Simulation summary

α-OSn, substitutional cadmium on the tin site (Cd_Sn), 1 in 16
functional: DFT (LDA)
remark: doubtful: it includes the strain energy of another functional's geometry
substitutional energy: 0.95 eV

Hf4S4SeTe3 (space group P1), P substituting for Te (site 3 of 3), 1 in 6
functional: rev-vdW-DF2
remark: doubtful: it relaxed to a cell whose proportions differ from the given one's by over 8%
substitutional energy: 0.76 eV

Mg7NiO8 (magnesium nickel oxide) (space group #123), substitutional indium on the magnesium site (In_Mg) (site 3 of 4), 1 in 28
functional: DFT-r2SCAN
substitutional energy: 4.59 eV

PuNi5 (space group P6/mmm), Au substituting for Ni (6-fold site), 1 in 30
functional: DFT (LDA)
substitutional energy: 0.47 eV

CuAu-ordered CuInS2 (space group #115), substitutional titanium on the indium site (Ti_In), 1 in 8
functional: DFT (LDA)
remark: doubtful: it includes the strain energy of another functional's geometry
substitutional energy: -0.99 eV

cubic La2O3, substitutional tantalum on the lanthanum site (Ta_La) (site 1 of 2), 1 in 16
functional: DFT-r2SCAN
remark: doubtful
substitutional energy: 4.11 eV

SrPt2GaAl intermetallic (space group #119), substitutional iridium on the platinum site (Ir_Pt), 1 in 10
functional: DFT-PBEsol
substitutional energy: 0.89 eV

Zr3InN2 (zirconium indium nitride) (space group #194), substitutional carbon on the nitrogen site (C_N), 1 in 12
functional: DFT-PBEsol
substitutional energy: 1.65 eV

Ti2Rh intermetallic (space group #139), substitutional palladium on the rhodium site (Pd_Rh), 1 in 9
functional: DFT-PBEsol
remark: doubtful
substitutional energy: 0.64 eV

Pt3S5Se5Ti2 (space group #1), substitutional bismuth on the titanium site (Bi_Ti) (next to 3 S and 3 Se), 1 in 4
functional: PET-MAD-S 1.6+D3(BJ) (machine-learned potential)
substitutional energy: 3.82 eV

Mg2CuGa8 (space group Cmmm), Al substituting for Ga (site 2 of 3), 1 in 24
functional: DFT-HSE06
substitutional energy: 0.05 eV

La5OSi3 (space group #69), substitutional antimony on the silicon site (Sb_Si) (9-fold site), 1 in 12
functional: DFT-HSE06
substitutional energy: -0.95 eV